First-principles data

With PBE0-D3(BJ)//ωB97X-D3(BJ), we obtain for the gas-phase dissociative electron attachment e⁻ + RuCp → Ru + Cp⁻ (remark: not checked against measurements; an atom's spin-orbit lowering may be too small) a thermodynamic threshold (T = 0 K) of 1.35 eV.
Calculations on the gas-phase dissociative ionization e⁻ + BF3(PMe3) → BF3⁺ + PMe3 + 2 e⁻ with r2SCAN-D4//ωB97X-D3(BJ) (remark: not checked against measurements) yield a thermodynamic threshold (T = 0 K) of 15.58 eV.